Computed values

bare Ru(0001), C atom (bonded to 3 H and Si) of intact adsorbed SiMeCl3, coverage 0.99 per nm² by r²SCAN ΔSCF on r²SCAN+rVV10 geometries (remark: not checked against measurements; at best metastable, as a reacted form is lower) -> core-level C 1s binding-energy shift (relative to C bonded to 3 H and Si in gaseous SiMeCl3, after adding the adsorbate-free surface's work function) -1.08 eV, initial-state part of the C 1s shift (relative to C bonded to 3 H and Si in gaseous SiMeCl3, after adding the adsorbate-free surface's work function) 1.05 eV, final-state (screening) part of the C 1s shift (relative to C bonded to 3 H and Si in gaseous SiMeCl3, after adding the adsorbate-free surface's work function) -2.13 eV
bare Pt(111) slab, C atom (in C6H14NSi; bonded to H, N and 2 C; one of 2 alike) of reacted SiH3(NiPr2) (split into C6H14NSi (on Pt) and 3 × H (on Pt)), coverage 0.94 × 10¹⁴ cm⁻² by PBEsol ΔSCF on r²SCAN+rVV10 geometries (remark: not checked against measurements; other products may be lower; a charge-transfer final state, so the main line may lie higher) -> core-level C 1s binding-energy shift (relative to C bonded to H, N and 2 C in gaseous SiH3(NiPr2), after adding the adsorbate-free surface's work function) 0.06 eV